DFT results

Calculations on Y on Al's site next to interstitial N in wurtzite AlN (space group P63mc) (charge +1, spin 1, about C1 symmetry) with hybrid DFT (HSE06) (remark: such values missed their lab check; not corrected for spin contamination) yield a spin-spin dipolar zero-field splitting parameter D of 22568 MHz and a magnitude of the zero-field splitting parameter E (spin-spin contribution only) of 221 MHz.
With DD-PBE0 on HSE06 geometries, we obtain for the Mg–P complex (Mg_Si–P_Si) in 4H-silicon carbide (space group P63mc, no. 186) (4H polytype, charge +1, spin 1, on the quasi-cubic site of Si and the quasi-cubic site of Si, about C1 symmetry) (remark: such values missed their lab check; not corrected for spin contamination; D's sign means little) a spin-spin dipolar zero-field splitting parameter D of -1317 MHz and a magnitude of the zero-field splitting parameter E (spin-spin contribution only) of 437 MHz.
With PBEsol on HSE06 geometries, we obtain for Hf on Ge's site next to N on O's site in alpha-quartz GeO2 (space group P3121) (charge +1, spin 1, about C1 symmetry) (remark: such values missed their lab check; not corrected for spin contamination; values under 150 MHz may be the supercell's) a spin-spin dipolar zero-field splitting parameter D of 45860 MHz and a magnitude of the zero-field splitting parameter E (spin-spin contribution only) of 8 MHz.